DFT results

Sb substituting for P (site 1 of 4) in Ga5AlP4As2 in Pm (1 in 8) was studied in hybrid DFT (HSE06) (remark: doubtful: it includes the strain energy of another functional's geometry), where its ΔE_sub equals 0.97 eV.
N substituting for O (site 2 of 2) in TiSn2O6 in P42/mnm (1 in 24) was studied in SevenNet-l3i5 (machine-learned potential), where its ΔE_sub equals 4.07 eV.
Gold at the ruthenium position in SrRu2GeAs in I4mm, no. 107 (site fraction 1/10) was studied in r2SCAN+rVV10, where its ΔE_sub equals 0.48 eV.
Within HSE06+D3(BJ), F substituting for O (site 1 of 4) in CdSn3O4 in P21/m (1 in 16) (remark: doubtful: it includes the strain energy of another functional's geometry) is found to have a ΔE_sub of -1.27 eV.
Within DFT (r2SCAN), lithium at the platinum position (next to 10 Pt and 2 V) in VPt8 in I4/mmm, no. 139 (site fraction 1/24) (remark: doubtful: it includes the strain energy of another functional's geometry) is found to have a ΔE_sub of -1.46 eV.
Gold at the magnesium position (8-fold site) in ordered Mg0.625Zn0.375 in P63/mcm, no. 193 (site fraction 1/20) was studied in r2SCAN+SOC (remark: doubtful: it includes the strain energy of another functional's geometry), where its ΔE_sub equals -0.99 eV.
Silicon at the germanium position in HfTi2GeO8 in Pmm2, no. 25 (site fraction 1/4) was studied in MACE-MPA-0 (machine-learned potential), where its ΔE_sub equals -2.52 eV.
Potassium at the barium position in Ba2MgZn3Si4 in P-4m2, no. 115 (site fraction 1/8) was studied in DFT (PBEsol), where its ΔE_sub equals 1.87 eV.
Silver at the beryllium position in zincblende beryllium selenide in F-43m, no. 216 (site fraction 1/27) was studied in OFR2 (remark: doubtful: it includes the strain energy of another functional's geometry), where its ΔE_sub equals 2.82 eV.
Within DFT (r2SCAN), nickel at the palladium position in LaPd2F8 in C2/m, no. 12 (site fraction 1/6) (remark: doubtful: the cells may be in different spin or electronic states, so their differences needn't come from the stated change) is found to have a ΔE_sub of -1.86 eV.
Palladium at the rhodium position in HfRhNi2 in P4/mmm, no. 123 (site fraction 1/8) was studied in N12 (remark: doubtful: it includes the strain energy of another functional's geometry), where its ΔE_sub equals -0.09 eV.
Within MACE-MPA-0 (machine-learned potential), phosphorus at the sulfur position (site 3 of 5) in a sheet of Hf2Zr2S5Te3 (site fraction 1/15) is found to have a ΔE_sub of 1.76 eV.
Within MACE-MPA-0 (machine-learned potential), In substituting for Bi in LaCu2BiO2Se2 in P4mm (1 in 4) is found to have a ΔE_sub of 0.13 eV.
Zn substituting for Mg (14-fold site) in Ca2Mg3Y in P4/mmm (1 in 12) was studied in DFT (r2SCAN), where its ΔE_sub equals -0.31 eV.
Within DFT-LDA, Zr substituting for V in A15 V3Ir in Pm-3n (1 in 24) (remark: doubtful: it includes the strain energy of another functional's geometry) is found to have a ΔE_sub of 0.73 eV.
Within DFT (PBEsol), chlorine at the oxygen position (3-fold site) in CaPt2AuO6 in C2/m, no. 12 (site fraction 1/18) is found to have a ΔE_sub of 2.35 eV.